{"compound": "ZrRuAl3", "space_group": "Pm-3m", "method": "r2SCAN", "Bader volume averaged over Zr sites [Å3]": 15.3, "Bader volume averaged over Ru sites [Å3]": 32.1, "Bader volume averaged over Al sites [Å3]": 11.4}
{"compound": "Sr3PdPt8", "space_group": "R-3m", "method": "r2SCAN", "Bader volume averaged over Sr sites [Å3]": 16.9, "Bader volume averaged over Pd sites [Å3]": 19.1, "Bader volume averaged over Pt sites [Å3]": 20.2}
{"compound": "KLiMgS2", "space_group": "C2/m", "method": "r2SCAN", "Bader volume averaged over K sites [Å3]": 22.9, "Bader volume averaged over Li sites [Å3]": 3.4, "Bader volume averaged over Mg sites [Å3]": 6.3, "Bader volume averaged over S sites [Å3]": 41.2}
{"compound": "KPdPSe4", "space_group": "I4/mcm", "method": "r²SCAN+rVV10", "Bader volume averaged over K sites [Å3]": 21.1, "Bader volume averaged over Pd sites [Å3]": 24.3, "Bader volume averaged over P sites [Å3]": 15.0, "Bader volume averaged over Se sites [Å3]": 34.1}